CaAu2GeS4 [I222] was studied in HSE06, where its calculated least direct gap equals 2.17 eV, its calculated band gap with spin-orbit coupling equals 1.63 eV and its calculated least direct gap with spin-orbit coupling equals 2.09 eV.